Calculated properties

Task: estimate the HSE result for La at the Zr position adjacent to N at the O position in monoclinic zirconia (charge -1, spin 1/2, on the O site with 4 Zr at a mean 2.21 Å, about C1 symmetry, nucleus: La with 6 O at 2.24 to 2.46 Å and 1 N at 2.44 Å, part of the defect, 2.44 Å from the atom with the most spin) (remark: this charge is never the stable one; the isotropic part lacks core polarization).
Answer: ¹³⁹La A-tensor principal component (smallest in magnitude) 93.3 MHz, middle eigenvalue of the ¹³⁹La hyperfine interaction tensor (ordered by absolute value) 93.8 MHz and ¹³⁹La A-tensor principal component (largest in magnitude) 301 MHz

Q: What does HSE give for Zn at the La position in A-type lanthanum oxide (charge +2, spin 3/2, about C3v symmetry, nucleus: La with 7 O at 2.34 to 2.76 Å, 2.75 Å from the atom with the most spin, mean of 3 alike) (remark: a lower, rearranged state exists; the ground state is unsure; the isotropic part lacks core polarization)?
A: The ¹³⁹La A-tensor principal component (smallest in magnitude) is -6.59 MHz, the middle eigenvalue of the ¹³⁹La hyperfine interaction tensor (ordered by absolute value) is -8.21 MHz and the ¹³⁹La A-tensor principal component (largest in magnitude) is -8.71 MHz.

Q: What does HSE give for Ga at the Hf position adjacent to La at the Zr position in HZO (#7) (polar orthorhombic phase, Hf and Zr in alternate (001) planes, charge -1, spin 1/2, about C1 symmetry, nucleus: La with 8 O at 2.32 to 2.78 Å, part of the defect, 4.43 Å from the atom with the most spin) (remark: this charge is never the stable one; the isotropic part lacks core polarization)?
A: The ¹³⁹La A-tensor principal component (smallest in magnitude) is 36.2 MHz, the middle eigenvalue of the ¹³⁹La hyperfine interaction tensor (ordered by absolute value) is 36.6 MHz and the ¹³⁹La A-tensor principal component (largest in magnitude) is 105 MHz.